Calculated properties

SevenNet-l3i5 (machine-learned potential) run on Mg14SiAs (Amm2) finished: lowest zone-centre optic mode frequency (negative when imaginary) = 44.56 cm⁻¹
MACE-MPA-0 (machine-learned potential) run on Mg2CuZnO4 (P4/mmm) finished: lowest zone-centre optic mode frequency (negative when imaginary) = 137.8 cm⁻¹